ZnIn2SnF6 [R-3, rhombohedral] / DFT (r2SCAN) / conduction-band density-of-states effective mass 1.9 mₑ / electron effective density of states (Nc) at 300 K 6.6e+19 cm^-3 / E_CB2 − E_CB1 0.93 eV / hole effective mass 1.4 mₑ / density of states effective mass of holes 7.2 mₑ / effective valence band density of states (300 K) 4.9e+20 cm^-3
Bi2MgS4 [R-3m, rhombohedral] / r2SCAN+rVV10 / conduction-band density-of-states effective mass 0.59 mₑ / electron effective density of states (Nc) at 300 K 1.1e+19 cm^-3 / E_CB2 − E_CB1 0.39 eV / hole effective mass 0.91 mₑ / density of states effective mass of holes 1.0 mₑ / effective valence band density of states (300 K) 2.5e+19 cm^-3
Ba3Gd(BO3)3 [R-3] / DFT (r2SCAN) / conduction-band density-of-states effective mass 20 mₑ / electron effective density of states (Nc) at 300 K 2.2e+21 cm^-3 / energy separation to the next conduction band of the same spin 0.08 eV / separation between Ec↑ and Ec↓ 0.70 eV / hole effective mass 6.2 mₑ / density of states effective mass of holes 9.7 mₑ
Na2DyWO4(PO4) [Ibca, orthorhombic] / DFT (r2SCAN) / conduction-band density-of-states effective mass 4.1 mₑ / electron effective density of states (Nc) at 300 K 2.1e+20 cm^-3 / E_CB2 − E_CB1 0.00 eV / hole effective mass 12 mₑ / density of states effective mass of holes 13 mₑ / effective valence band density of states (300 K) 1.1e+21 cm^-3